Computed values

We ran DFT (r2SCAN) on the (110) surface plane of NiAuSb in #216 (slab thickness = 4.2 Å) and found that its mean distance to the nearest neighbour is 2.524 Å, its distance between the film's outermost nuclei is 2.056 Å and its shortest distance between two atoms is 2.523 Å.
When the (110) surface plane of CdZr in #129 (slab thickness = 8.7 Å) is calculated with DFT (r2SCAN), the mean distance to the nearest neighbour is 3.023 Å, the distance between the film's outermost nuclei is 6.511 Å and the shortest distance between two atoms is 3.010 Å.
When the (110) surface plane of GaAgCs$_{2}$Cl$_{6}$ in #225 (slab thickness = 7.2 Å) is calculated with hybrid DFT (HSE06), the mean distance to the nearest neighbour is 2.604 Å, the distance between the film's outermost nuclei is 6.946 Å and the shortest distance between two atoms is 2.233 Å.
When the (100) surface of Pd5Cu2Sb in I4/mmm (6.1 Å film) is calculated with DFT (r2SCAN), the mean distance to the nearest neighbour is 2.598 Å, the distance between the film's outermost nuclei is 4.125 Å and the shortest distance between two atoms is 2.515 Å.
We ran DFT (r2SCAN) on the (101) surface plane of PdCo$_{4}$Sc$_{5}$ in #123 (slab thickness = 9.1 Å) and found that its mean distance to the nearest neighbour is 2.576 Å, its distance between the film's outermost nuclei is 8.373 Å and its shortest distance between two atoms is 2.420 Å.
When a two-dimensional (2D) nanosheet of MnC₂O₆ in R3̄, No. 148 (layer count 4) is calculated with r²SCAN+rVV10, the mean distance to the nearest neighbour is 1.349 Å, the height between the outermost atoms is 17.27 Å and the mean spacing of the layers is 5.027 Å.
When the (001) surface of B20 CrGe in P213 (9.4 Å film) is calculated with DFT-PBEsol (remark: doubtful), the mean distance to the nearest neighbour is 2.368 Å, the distance between the film's outermost nuclei is 8.174 Å and the shortest distance between two atoms is 2.224 Å.
We ran DFT (r2SCAN) on the (10-10) surface plane of Sn$_{2}$Al$_{3}$CoSc$_{3}$ in #189 (slab thickness = 12.0 Å) and found that its mean distance to the nearest neighbour is 2.628 Å, its distance between the film's outermost nuclei is 10.43 Å and its shortest distance between two atoms is 2.510 Å.
When the (001) surface plane of Ra$_{2}$GeO$_{4}$ in #139 (slab thickness = 13.3 Å) is calculated with hybrid DFT (HSE06), the mean distance to the nearest neighbour is 2.163 Å, the distance between the film's outermost nuclei is 10.58 Å and the shortest distance between two atoms is 1.829 Å.
When the (001) surface of CaMg3Zn in P21/m (7.8 Å film) is calculated with DFT (r2SCAN), the mean distance to the nearest neighbour is 2.840 Å, the distance between the film's outermost nuclei is 6.064 Å and the shortest distance between two atoms is 2.757 Å.
When the (001) surface plane of BiFeSc$_{4}$ in #15 (slab thickness = 10.3 Å) is calculated with DFT (r2SCAN), the mean distance to the nearest neighbour is 2.585 Å, the distance between the film's outermost nuclei is 9.461 Å and the shortest distance between two atoms is 2.370 Å.
When a (0001)-oriented slab of Sc$_{3}$YMg$_{3}$ (thickness: approx. 13 Å, indexing: ordered cell, substitution: Cd for outermost Mg) is calculated with DFT-PBEsol, the mean distance to the nearest neighbour is 3.067 Å, the height between the outermost atoms is 10.73 Å and the distance from a replaced site to the nearest atom of the rest of the film is 3.023 Å.